Task: estimate the GGA-PBEsol result for TaSiCSn in Pmm2.
Answer: lattice constant a 2.968 Å, length of lattice vector b 3.046 Å, lattice parameter c 7.309 Å, density ρ 8.539 g cm⁻³, average distance from each atom to its closest neighbor 2.132 Å and shortest Sn–neighbor distance in the first coordination shell 2.162 Å

Q: What does PBE+D3(BJ) give for HgPBr in Cm (-1.5% (001) biaxial strain)?
A: The lattice constant a is 7.511 Å, the length of lattice vector b is 4.316 Å, the lattice parameter c is 5.743 Å, the density ρ is 6.191 g cm⁻³, the average distance from each atom to its closest neighbor is 2.377 Å and the shortest Hg–neighbor distance in the first coordination shell is 2.511 Å.

Task: estimate the GGA-PBEsol result for Al4Y4Ge3Si in Amm2 (+3% (001) biaxial strain).
Answer: lattice constant a 11.77 Å, length of lattice vector b 4.136 Å, lattice parameter c 10.10 Å, density ρ 4.792 g cm⁻³, average distance from each atom to its closest neighbor 2.793 Å and shortest Ge–neighbor distance in the first coordination shell 2.742 Å

Q: What does r²SCAN give for ordered Ge0.5Si0.5O2 in P321 (under an applied pressure of 9 GPa)?
A: The lattice constant a is 4.758 Å, the lattice parameter c is 8.793 Å, the density ρ is 3.174 g cm⁻³, the average distance from each atom to its closest neighbor is 1.640 Å, the shortest Ge–neighbor distance in the first coordination shell is 1.689 Å and the first-shell Ge bond distance (max.) is 1.724 Å.

Q: What does GGA-PBEsol give for GeSi3O8 in P3?
A: The lattice constant a is 5.082 Å, the lattice parameter c is 8.753 Å, the density ρ is 2.416 g cm⁻³, the average distance from each atom to its closest neighbor is 1.626 Å, the shortest Ge–neighbor distance in the first coordination shell is 1.719 Å and the first-shell Ge bond distance (max.) is 1.738 Å.

Q: What does r²SCAN give for hexagonal lanthanum bromide?
A: The lattice constant a is 8.071 Å, the lattice parameter c is 4.507 Å, the density ρ is 4.945 g cm⁻³ and the average distance from each atom to its closest neighbor is 3.101 Å.
Experimentally, it has a = 7.97, c = 4.51 Å (Y(OH)3 type) and a density of 5.1 g/cm³ (hexagonal, 298 K).

Task: estimate the GGA-PBEsol result for TiFeO3 in R3c (+2.25% biaxial strain in the (0001) plane).
Answer: lattice constant a 5.151 Å, lattice parameter c 13.47 Å, density ρ 4.882 g cm⁻³, average distance from each atom to its closest neighbor 1.935 Å, shortest Fe–neighbor distance in the first coordination shell 2.042 Å and first-shell Fe bond distance (max.) 2.142 Å
In experiments on unstrained TiFeO3 (LiNbO3-type, R3c), a = 5.124, c = 13.733 Å (natural grains in shocked meteorite, electron diffraction). In experiments on unstrained TiFeO3 (wangdaodeite (LiNbO3 type), R3c), the density is 4.9 g/cm³.

Q: What does GGA-PBE give for Ni2Y3LaSi6 in P6/mmm?
A: The lattice constant a is 7.996 Å and the lattice parameter c is 4.152 Å.

Task: estimate the rev-vdW-DF2 result for PbBrI in P3m1 (+0.8% (0001) biaxial strain).
Answer: lattice constant a 4.531 Å, lattice parameter c 6.578 Å, density ρ 5.879 g cm⁻³, average distance from each atom to its closest neighbor 3.132 Å, shortest Pb–neighbor distance in the first coordination shell 3.076 Å and first-shell Pb bond distance (max.) 3.243 Å

Task: estimate the GGA-PBE result for AlGaAsSb in R3m (under an applied pressure of 1 GPa).
Answer: lattice constant a 4.197 Å, lattice parameter c 20.63 Å, density ρ 4.644 g cm⁻³ and average distance from each atom to its closest neighbor 2.528 Å

Task: estimate the GGA-PBEsol result for SnPbSTe in R3m (-1.5% (0001) biaxial strain).
Answer: lattice constant a 4.247 Å, lattice parameter c 21.38 Å, density ρ 7.242 g cm⁻³, average distance from each atom to its closest neighbor 2.961 Å, shortest Sn–neighbor distance in the first coordination shell 2.883 Å and first-shell Sn bond distance (max.) 3.111 Å

Task: estimate the GGA-PBE result for HfZrO4 in Pc (at 1.5 GPa).
Answer: lattice constant a 5.159 Å, length of lattice vector b 5.221 Å, lattice parameter c 5.344 Å, density ρ 7.808 g cm⁻³, average distance from each atom to its closest neighbor 2.087 Å and shortest Hf–neighbor distance in the first coordination shell 2.054 Å